{"formula": "ThMg4N4", "sg": "I4/m, #87", "xc": "r2SCAN", "shear modulus [GPa]": 57, "Young's modulus [GPa]": 151}
{"formula": "SrHgTe2", "sg": "I4/mcm", "xc": "r²SCAN+rVV10", "shear modulus [GPa]": 23, "Young's modulus [GPa]": 58}
{"formula": "KCaYP2O8", "sg": "P6_4, #172", "xc": "r2SCAN", "shear modulus [GPa]": 52, "Young's modulus [GPa]": 133}
{"formula": "ordered In0.25Al0.75Sb", "sg": "Pmn2_1, #31", "xc": "r²SCAN+rVV10", "shear modulus [GPa]": 29, "Young's modulus [GPa]": 75}
{"formula": "Dy5CrB6O18", "sg": "P-3, #147", "xc": "r2SCAN", "shear modulus [GPa]": 64, "Young's modulus [GPa]": 170}
{"formula": "Au8CuTh", "sg": "Cmcm, #63", "xc": "r2SCAN", "shear modulus [GPa]": 27, "Young's modulus [GPa]": 77}
{"formula": "Sc4TaC4", "sg": "R-3m", "xc": "r2SCAN", "shear modulus [GPa]": 54, "Young's modulus [GPa]": 138}
{"formula": "In2ZnGeN4", "sg": "P-4, #81", "xc": "r2SCAN", "shear modulus [GPa]": 72, "Young's modulus [GPa]": 188}
{"formula": "MnFeTiSb2P6O24", "sg": "P1, #1", "xc": "r²SCAN+U", "shear modulus [GPa]": 41, "Young's modulus [GPa]": 102}
{"formula": "Be12CON6", "sg": "R-3, #148", "xc": "r2SCAN", "shear modulus [GPa]": 102, "Young's modulus [GPa]": 260}
{"formula": "Sc7W9C16", "sg": "R-3m", "xc": "r2SCAN", "shear modulus [GPa]": 207, "Young's modulus [GPa]": 501}
{"formula": "ordered In0.5Ga0.5N", "sg": "Pmc2_1, #26", "xc": "r2SCAN", "shear modulus [GPa]": 78, "Young's modulus [GPa]": 202}
{"formula": "Au2Ti", "sg": "I4/mmm, #139", "case": "no spin", "xc": "r2SCAN", "shear modulus [GPa]": 38.6, "Young's modulus [GPa]": 108}
{"formula": "ThRu2Ge2", "sg": "I4/mmm", "xc": "r2SCAN", "shear modulus [GPa]": 78, "Young's modulus [GPa]": 202}
{"formula": "CuInPb2", "sg": "I4/mcm", "xc": "r2SCAN", "shear modulus [GPa]": 13, "Young's modulus [GPa]": 36}
{"formula": "W4Cu2O11Te2", "sg": "Ccce, #68", "xc": "r2SCAN", "shear modulus [GPa]": 62, "Young's modulus [GPa]": 154}